Computed values

The Mg–Li complex (Mg_Hf–Li_i) in monoclinic HfO2 (charge 0, spin 1/2, about C1 symmetry, nucleus: Hf with 7 O at 2.08 to 2.25 Å, 2.25 Å from the atom with the most spin) was studied in PBEsol on HSE06 geometries (remark: this charge is never the stable one), where its net spin on the atom (in its Voronoi cell) equals -0.008 electrons.
Within r²SCAN on HSE06 geometries, the F–Ti complex (F_C–Ti_Si) in 4H-CSi [P63mc, No. 186] (4H polytype, charge 0, spin 1/2, on the hexagonal site of Si and the quasi-cubic site of C, about Cs symmetry, nucleus: Si with 4 C at 1.86 to 1.91 Å, 3.09 Å from the atom with the most spin, mean of 2 alike) is found to have a net spin on the atom (in its Voronoi cell) of 0.011 electrons.